Calculations on ZrPdAl intermetallic (space group P-62m, hexagonal) with DFT (r2SCAN) yield a bulk modulus of 146 GPa.
Calculations on Pd<sub>2</sub>CuAu intermetallic (space group P4/mmm, tetragonal) with DFT (r2SCAN) yield a bulk modulus of 172 GPa.